NiSi (Pnma), O-O pair (O off-centre on a vacant Ni site), MnP type structure, 96-site supercell by DFT-r2SCAN (remark: the two sharing one site, which wasn't tried, may be lower) => O–O separation in the most stable configuration found 2.50 Å
W (Im-3m), O_i–O_i defect pair, 108-site supercell by DFT-r2SCAN => O–O separation in the most stable configuration found 2.26 Å